Calculated properties

Zn2SiO4 (I-42d), Ni substituting for Zn, 1 in 8 by r²SCAN → theoretical width of the largest electronic gap close to EF 2.102 eV, theoretical E_gap (HOMO-LUMO) 2.102 eV; vs expt.: undoped Zn2SiO4 (willemite, R-3): band gap = 5.4 eV
MgAg6Al (P4/mmm), neutral Ag-on-Al antisite, 32-atom cell, from the pure elements by r²SCAN → formation enthalpy 0.15 eV
NSc6Sn2 (Fm-3m) by r2SCAN+SOC → electronic density of states near the Fermi level (within about 0.4 eV) 1.031 states/eV per atom
As2BiSeY4 (P2/m), neutral selenium-on-arsenic antisite defect (site 2 of 2), 32-atom cell by PBEsol → electronic density of states near the Fermi level (within about 0.4 eV) 0.296 states/eV per atom
CaMgPd (Pnma), (100) facet, 14.5 Å film by vdW-DF3-opt1 → work function 3.94 eV
CoPd2PtNi8B4 (Cm) by HSE03 → magnetic moment 0.22 Bohr magnetons per atom
Ba3CaMg (Cmcm) by MACE-MPA-0 (machine-learned potential) → volume per atom 48.9 A^3/atom
FeNb2PtSn2 (I-42d) by MACE-MPA-0 (machine-learned potential) → bulk modulus K 174 GPa
AlFeMnV (F-43m), (110) facet, 6.0 Å film by PBEsol+DMFT → largest long-lived d-shell local moment in the paramagnetic state 2.947 μ_B, largest unscreened (instantaneous) d-shell local moment 3.249 μ_B
CuO6Ru2 (P42/mnm), (100) facet, 6.7 Å film by HSE06 → theoretical band gap 0.00 eV
O4Sn3Zn (Amm2), free-standing 2D crystal, 1 layer by rVV10 → orientationally averaged effective hole mass (harmonic average) 4.421 m_e
Ge2Ni2Tb (I4/mmm), (100) facet, 8.0 Å film by PBEsol → magnetic moment 1.19 Bohr magnetons per atom